Calculated properties

Si6TaTi2 in C222, no. 21 / r2SCAN meta-GGA / phonon-limited resistivity at 300 K along the best direction in r2SCAN: 11.76 μΩ cm / ratio of the highest to the lowest resistivity by direction in r2SCAN: 1.22 / phonon-limited resistivity at 77 K by Ziman's formula in r2SCAN: 0.91 μΩ cm / rise of the phonon-limited resistivity with temperature at 300 K in r2SCAN: 0.421 % per K / Drude lifetime of the electrons at 300 K in r2SCAN: 19.2 fs / plasma energy in r2SCAN: 4.49 eV
CaFe2O6 in P-31m, no. 162 / r2SCAN meta-GGA / formation energy: -1.8 eV/atom
Cd2CuGaSe4 in Pmn21, no. 31 / r2SCAN meta-GGA / bulk modulus: 58 GPa
Mg15S8SrTe8(10-1) in C2, no. 5 / r2SCAN meta-GGA / surface energy: 0.6 J/m2
Co5Th(10-10) in P6/mmm, no. 191 / r2SCAN meta-GGA / adsorption energy of H2O by r2SCAN: -0.80 eV / adsorption energy of NH3 by r2SCAN: -0.80 eV / adsorption energy of H2O less that of NH3 by r2SCAN: -0.005 eV
Ga2LaPt3(10-11) in P6/mmm, no. 191 / r2SCAN meta-GGA / surface energy: 1.3 J/m2
Nb7Re in I4/mmm, no. 139 / r2SCAN meta-GGA / magnetic moment: 0.0 μB/atom
GeHf2O8Zr in I-42m, no. 121 / r2SCAN meta-GGA / formation energy: -3.3 eV/atom
MnO3Zr in R3c, no. 161 / HSE06 (on a learned potential's structures, which DFT didn't relax again where its forces were small, with any size correction from that potential's own relaxations, and in HSE06's lattice) / migration barrier for interstitial Cu along the easiest path, by HSE06: 0.234 eV
Bi3OSe3 in P63/m, no. 176 / r2SCAN+rVV10 / density: 7.46 g/cm³ / energy above competing phases: 122 meV/atom / cohesive energy: 3.19 eV/atom / states at Fermi level: 0.21 per eV per atom
NaO4V2 in C2/c, no. 15 / the filling of voids (a learned potential's choice of filling) / Li atoms taken up per formula unit: 1
In3O6V(11-20) in R-3, no. 148 / r2SCAN meta-GGA / surface energy: 1.0 J/m2
O2Sc in C2/m, no. 12 / r2SCAN meta-GGA / calculated band gap: 3.9 eV
Ag6SnZn in Pmm2, no. 25 / r2SCAN meta-GGA / shear modulus: 19 GPa / Young's modulus: 53 GPa
GeO36Pt17(10-11) in P-3m1, no. 164 / r2SCAN+rVV10 (remark: may be polar) / surface energy: 1.8 J/m2
Hf5Al2C3 in R-3m / r2SCAN meta-GGA / shear modulus: 124 GPa / Young's modulus: 294 GPa
Zn3CoFe8O16 in P-4m2 / r2SCAN+U / bulk modulus: 184 GPa
Ho3P2Se in P-3m1, no. 164 / r2SCAN meta-GGA / volume: 23 Å³/atom
Li12AuPa3Se16 in C2 / r2SCAN meta-GGA / density: 5.35 g/cm³ / energy above competing phases: 49 meV/atom / cohesive energy: 3.86 eV/atom
Br2Ni5O12Te4 in C2/c, no. 15 / r2SCAN+U+rVV10 / bulk modulus: 48 GPa
AgNbRb2Se4 in Fddd, no. 70 / DD-r2SCANH with spin-orbit coupling / excess of the least direct gap over the band gap by DD-r2SCANH: 0.03 eV
InO6Sr2Ta in P21/c, no. 14 / r2SCAN meta-GGA / depth of the self-trapped hole's level: 1.72 eV / hole self-trapping energy: 0.59 eV
La8V7TcO32 in P1 / HSE06 hybrid DFT / volume: 14 Å³/atom
As2O2Sr2Zn3 in I4/mmm, no. 139 / HSE06 hybrid DFT / calculated band gap: 1.5 eV